| formula | space group | method | remark | result |
|---|---|---|---|---|
| Y4CaBaO8 | F-43m | r²SCAN+D3(BJ) | - | static k value 13.4 |
| Mo7Ta | Cmmm | HISS | - | volume 15.6 Å³ per atom |
| CuTlTe | P4/nmm | LDA | doubtful: it relaxed to a cell whose proportions differ from the given one's by over 8%; without LO-TO splitting | highest phonon wavenumber at q = 0 (without LO–TO splitting) 178 cm⁻¹ |
| Na3AgAu2F6 | C2/m | PBEsol | - | volumetric mass density 6.354 g/cm3; average nearest-neighbor distance 2.073 Å; lattice constant a 5.638 Å; lattice parameter b 9.733 Å; unit cell dimension c 6.787 Å; β angle of the conventional unit cell 106.1 ° |
| SiTe2 | P21/c | LDA | without LO-TO splitting | highest phonon wavenumber at q = 0 (without LO–TO splitting) 391 cm⁻¹ |
| PdPt7 | Fm-3m | PET-OMat-S (machine-learned potential) | - | Voigt–Reuss–Hill shear modulus 41.90 GPa; modulus of elasticity (Hill average) 118.7 GPa; C11 263.9 GPa; C12 225.5 GPa; C44 70.18 GPa; Poisson's ratio νH in the Hill approximation 0.417 |
| Nb2PdNiZn2In2 | P-4m2 | MACE-MPA-0 (machine-learned potential) | doubtful: it relaxed to a cell whose proportions differ from the given one's by over 8% | Voigt–Reuss–Hill shear modulus 38.65 GPa; modulus of elasticity (Hill average) 104.4 GPa; C11 180.7 GPa; C12 93.89 GPa; C13 105.1 GPa; C33 116.1 GPa |
| cubic Ca2Ge | - | r2SCAN | - | lowest zone-center optical phonon frequency (negative if imaginary) 164.4 cm⁻¹; isotropic average of the lattice thermal conductivity tensor at 300 K 6.475 W/mK; mean phonon thermal conductivity κph at 300 K, excluding phonon-isotope scattering 6.734 W/mK |